## SiO2 (space group Pna21), (100) surface, 10.3 Å film
hybrid DFT (HSE06) results
EA: 4.26 eV
lab value: SiO2 (amorphous): electron affinity 0.9 eV (300 K, approximate)

## Ni3Te2 (space group P2_1/m)
SevenNet-l3i5 (machine-learned potential) results
heat of formation: -0.21 eV per atom

## TiNi2Al3(10-10) slab (space group P-3m1), 9.7 Å thick layer
DFT (PBE) results
N(E) within ~0.2 eV of EF: 0.731 states/eV per atom

## Mn2ZnAl(1 1 0) slab (space group P4/mmm), 7.7 Å thick layer
DFT (PBEsol) results
N(E) within ~0.2 eV of EF: 0.813 states/eV per atom
spin polarization near the Fermi level: -33.12 %
largest atomic spin magnetic moment: 2.915 μ_B

## copper(I) oxide (space group Pn-3m), Mg incorporated on the Cu sublattice (Mg_Cu), 6.25% Mg doping
DFT (PBE) results
lattice parameter a: 4.337 angstrom
⟨dNN⟩ (dopant site, 2-fold coordination): 1.935 angstrom
volume change per atom: 1.944 %

## La2TaSbO8 (space group Cm)
DFT (r2SCAN) results
V/N: 13.6 Å³ per atom

## InGaO3 (space group R-3), (0001) surface, 19.1 Å film
DFT (PBE) results
mean nearest-neighbour (NN) spacing: 2.009 angstrom
separation of the film's two opposite outermost atomic planes: 16.98 angstrom
shortest interatomic distance: 1.940 angstrom

## 1T-tin diselenide
r2SCAN+rVV10 results
computed lowest direct band-gap energy E_dir: 1.176 eV
lab value: smallest direct gap 1.62 eV (CdI2 type, single crystal, 300 K, forbidden direct transitions, optical absorption edge)